DFT results

Calculations on Ta diffusion along the [11̄00] symmetric tilt boundary with a (112̄2) boundary plane in hcp Ru with DFT (PBEsol) (remark: the same calculation in r2SCAN missed its lab check) yield an energy of substitutional Ta relative to the lowest-energy Ta configuration there of 0.00 eV and an energy of the Ta–vacancy complex on Ru sites above the most stable Ta configuration there of 2.27 eV.